polar orthorhombic (Pca21) HfO2 with Gd on 6.25% of the cation sites and compensating vacancies on 1.56% of the O sites, (111) film at -1% biaxial strain, one quasi-random Hf30Gd2O63 cell by r²SCAN+rVV10 → volume per cation site 33.21 Å³, mean polar displacement of the anions from their fluorite sites 0.279 Å, mean in-plane stress (positive if tensile) -3.8 GPa
polar o-ZrO$_{2}$ co-doped on the cation sublattice with Lu (3.12%) and Nb (3.12%), unstressed, disorder represented by a single Zr$_{30}$LuNbO$_{64}$ quasirandom cell by r²SCAN+rVV10 → volume per cation site 33.90 Å³, mean polar displacement of the anions from their fluorite sites 0.287 Å
indium-doped wurtzite AlN (25% of cation sites) with dopants filling consecutive basal planes in turn, no applied stress, Al$_{36}$In$_{12}$N$_{48}$ supercell, polarity inversion in 48 f.u. via the lowest-energy unconstrained route found by r²SCAN+rVV10 → volume per cation site (at the transition state) 23.64 Å³, c/a ratio (at the transition state) 1.659, computed band gap (at the transition state) 1.68 eV
polar o-ZrO$_{2}$ co-doped on the cation sublattice with La (6.25%) and Ta (6.25%), unstressed, a single quasi-random Zr$_{28}$La$_{2}$Ta$_{2}$O$_{64}$ supercell, uniform P reversal in which polar and spacer layers trade places by r²SCAN+rVV10 → volume per cation site (at the transition state) 34.61 Å³, computed band gap (at the transition state) 4.25 eV
titanium-doped Hf$_{0.5}$Zr$_{0.5}$O$_{2}$ in the polar Pca2_1 phase, Ti on 3.12% of cation sites, stress-free, single Zr$_{16}$Hf$_{15}$TiO$_{64}$ special quasirandom structure, collective polarization reversal through the Pbcm intermediate with oxygen crossing the cation planes by r²SCAN+rVV10 → volume per cation site (at the transition state) 32.54 Å³, computed band gap (at the transition state) 3.61 eV
polar o-HfO$_{2}$ co-doped on the cation sublattice with La (6.25%) and Mo (3.12%), unstressed, disorder represented by a single Hf$_{29}$La$_{2}$MoO$_{64}$ quasirandom cell by r²SCAN+rVV10 → volume per cation site 33.86 Å³, mean polar displacement of the anions from their fluorite sites 0.278 Å
wurtzite GaN with Gd on 16.7% of the cation sites, (0001) film at +1% biaxial strain, one quasi-random Ga40Gd8N48 cell by r²SCAN+rVV10 → volume per cation site 24.99 Å³, c/a ratio 1.573, mean internal parameter u 0.3850, mean in-plane stress (positive if tensile) 3.2 GPa
wurtzite AlN doped with 8.33% In on the cation sites, (0001) film, -1% epitaxial strain, one Al$_{44}$In$_{4}$N$_{48}$ SQS supercell by r²SCAN+rVV10 → volume per cation site 21.17 Å³, c/a ratio 1.630, mean internal parameter u 0.3784, mean in-plane stress (positive if tensile) -4.9 GPa
polar o-Hf$_{0.5}$Zr$_{0.5}$O$_{2}$ with 3.12% of the cations replaced by Ca and 1.56% of the O sites left vacant as compensation, (111) film with ε$_{xx}$ = ε$_{yy}$ = -1% in the film plane, one Zr$_{16}$Hf$_{15}$CaO$_{63}$ SQS supercell, all polar units switched together via the tetragonal phase by r²SCAN+rVV10 → volume per cation site (at the transition state) 33.40 Å³, computed band gap (at the transition state) 4.30 eV
cerium-doped ZrO$_{2}$ in the polar Pca2_1 phase, Ce on 3.12% of cation sites, zero external stress, single Zr$_{31}$CeO$_{64}$ SQS cell, lowest-lying free (unconstrained) switching path found, 32-f.u. cell by r²SCAN+rVV10 → volume per cation site (at the transition state) 34.20 Å³, computed band gap (at the transition state) 2.60 eV
zinc blende Al0.67Sc0.33N with Ca on 2.08% of the cation sites and Hf on 2.08% of the cation sites, stress-free, one quasi-random Al30Sc16HfCaN48 cell by r²SCAN+rVV10 → volume per cation site 23.71 Å³
polar o-Hf$_{0.5}$Zr$_{0.5}$O$_{2}$ with 3.12% of the cations replaced by Be and 1.56% of the O sites left vacant as compensation, (111) film, -2% epitaxial strain, one Zr$_{16}$Hf$_{15}$BeO$_{63}$ SQS supercell by r²SCAN+rVV10 → volume per cation site 32.79 Å³, mean polar displacement of the anions from their fluorite sites 0.262 Å, mean in-plane stress (positive if tensile) -6.6 GPa
layered hexagonal phase of Zn$_{0.67}$Mg$_{0.33}$O with germanium on 2.08% of the cation sites and a compensating cation-vacancy concentration of 2.08% of those sites, constrained to stay flat, unstressed, disorder represented by a single Zn$_{30}$Mg$_{16}$GeO$_{48}$ quasirandom cell by r²SCAN+rVV10 → volume per cation site 22.15 Å³, c/a ratio 1.259
polar orthorhombic (Pca21) HfO2 with Ca on 3.12% of the cation sites and compensating vacancies on 1.56% of the O sites, (111) film at 0% biaxial strain, one quasi-random Hf31CaO63 cell by r²SCAN+rVV10 → volume per cation site 33.29 Å³, mean polar displacement of the anions from their fluorite sites 0.276 Å, mean in-plane stress (positive if tensile) 0.2 GPa
(Ca, Si)-codoped w-AlN with Ca on 8.33% and Si on 8.33% of cation sites, zero external stress, single Al$_{40}$Ca$_{4}$Si$_{4}$N$_{48}$ SQS cell, lowest-lying free (unconstrained) switching path found, 48-f.u. cell by r²SCAN+rVV10 → volume per cation site (at the transition state) 21.84 Å³, c/a ratio (at the transition state) 1.613, computed band gap (at the transition state) 3.36 eV
wurtzite Al$_{0.75}$Sc$_{0.25}$N doped with 12.5% Gd on the cation sites, zero external stress, single Al$_{30}$Sc$_{12}$Gd$_{6}$N$_{48}$ SQS cell, lowest-lying free (unconstrained) switching path found, 48-f.u. cell by r²SCAN+rVV10 (remark: 4f levels left out) → volume per cation site (at the transition state) 24.54 Å³, c/a ratio (at the transition state) 1.531, computed band gap (at the transition state) 3.09 eV
cerium-doped ZrO$_{2}$ in the polar Pca2_1 phase, Ce on 6.25% of cation sites, (111) film, +2% epitaxial strain, one Zr$_{30}$Ce$_{2}$O$_{64}$ SQS supercell by r²SCAN+rVV10 → volume per cation site 35.18 Å³, mean polar displacement of the anions from their fluorite sites 0.254 Å, mean in-plane stress (positive if tensile) 6.3 GPa
rock salt Al0.75Sc0.25N with Mg on 2.08% of the cation sites and O on 2.08% of the anion sites, stress-free, one quasi-random Al35Sc12MgN47O cell by r²SCAN+rVV10 → volume per cation site 18.18 Å³
polar orthorhombic (Pca21) ZrO2 with Sb on 12.5% of the cation sites and compensating vacancies on 3.12% of the O sites, stress-free, one quasi-random Zr28Sb4O62 cell, lowest unconstrained path found for polarization reversal in 32 formula units by r²SCAN+rVV10 → volume per cation site (at the transition state) 34.77 Å³, computed band gap (at the transition state) 2.56 eV
polar o-Hf$_{0.5}$Zr$_{0.5}$O$_{2}$ with 6.25% of the cations replaced by Y and 1.56% of the O sites left vacant as compensation, (001) film, -1% epitaxial strain, one Hf$_{15}$Zr$_{15}$Y$_{2}$O$_{63}$ SQS supercell by r²SCAN+rVV10 → volume per cation site 33.41 Å³, mean polar displacement of the anions from their fluorite sites 0.278 Å, mean in-plane stress (positive if tensile) -4.7 GPa
wurtzite Al0.67Sc0.33N with La on 16.7% of the cation sites, (0001) film at +2% biaxial strain, one quasi-random Al24Sc16La8N48 cell, lowest unconstrained path found for polarization reversal in 48 formula units by r²SCAN+rVV10 → volume per cation site (at the transition state) 26.62 Å³, c/a ratio (at the transition state) 1.452, computed band gap (at the transition state) 2.54 eV
vacancy-compensated Gd-doped Hf$_{0.5}$Zr$_{0.5}$O$_{2}$ in the antipolar Pbca structure, 6.25% Gd on cation sites, 1.56% V_O on O sites, ε$_{xx}$ = ε$_{yy}$ = -3% referred to the polar phase's (001) plane, this phase's own lowest-energy orientation, one SQS realization, Hf$_{15}$Zr$_{15}$Gd$_{2}$O$_{63}$ by r²SCAN+rVV10 → volume per cation site 33.26 Å³, mean in-plane stress (positive if tensile) -3.8 GPa
Si-substituted ZrO$_{2}$ with the tetragonal P42/nmc structure and an Si cation fraction of 6.25%, ε$_{xx}$ = ε$_{yy}$ = -1% referred to the polar phase's (111) plane, this phase's own lowest-energy orientation, one SQS realization, Zr$_{30}$Si$_{2}$O$_{64}$ by r²SCAN+rVV10 → volume per cation site 33.55 Å³, mean in-plane stress (positive if tensile) 0.4 GPa
wurtzite Al$_{0.75}$Sc$_{0.25}$N doped with 16.7% Ga on the cation sites, (0001)-oriented film at +3% epitaxial strain, biaxial, one Al$_{28}$Sc$_{12}$Ga$_{8}$N$_{48}$ special quasirandom structure, uniform switching through the hexagonal layered (h-BN-type) phase by r²SCAN+rVV10 → volume per cation site (at the transition state) 21.12 Å³, c/a ratio (at the transition state) 1.327, computed band gap (at the transition state) 2.21 eV